Mg2SiO4 (space group Cmc2_1, orthorhombic), under biaxial strain of +2.4% in the (001) plane | r2SCAN+D3(BJ) | computed lowest direct bandgap: 5.327 eV [measured: unstrained Mg2SiO4 (forsterite, Pnma): band gap 8.8 eV (298 K, approximate value)]
Pb2InTaO6 (space group P4/mmm, tetragonal) | SCAN | computed lowest direct bandgap: 2.813 eV
ordered Cd0.25Zn0.75Te (space group P-4m2, tetragonal), under biaxial strain of +0.8% in the (001) plane | DFT (LDA) | computed lowest direct bandgap: 1.056 eV
AlBNAs (space group Amm2, orthorhombic) | rev-vdW-DF2 | computed lowest direct bandgap: 2.200 eV
SrCu2SiSe4 (space group I-42m, tetragonal) | DFT-HSE06 | computed lowest direct bandgap: 1.928 eV | hole conductivity effective mass (directional harmonic mean): 0.548 m₀
Au3TaTe4 (space group P-43m) | GW (G₀W₀@r2SCAN) | computed lowest direct bandgap: 1.928 eV
SrYScTe4 (space group P2/m), +0.8% biaxial strain in the (001) plane | r2SCAN+rVV10+SOC | computed lowest direct bandgap: 0.725 eV
YTeBr (space group P4/nmm, tetragonal), at the lattice parameters of YTeCl | DFT-HSE06 | computed lowest direct bandgap: 1.161 eV
Cs2CoS2F (space group P-3m1, trigonal), [0001] axis strained by +2.25%, remaining dimensions unchanged | DFT-r2SCAN | computed lowest direct bandgap: 1.419 eV
MgSnPAs (space group I2_12_12_1, orthorhombic) | DFT-HSE06 | computed lowest direct bandgap: 1.690 eV
In2AlGaB2N6 (space group P1, triclinic), under 1.5 GPa | DFT-HSE06 | computed lowest direct bandgap: 3.197 eV
Hg3Cd5S5Se3 (space group P3m1, trigonal), at the lattice parameters of Hg3Zn5S5Se3 | rSCAN | computed lowest direct bandgap: 0.469 eV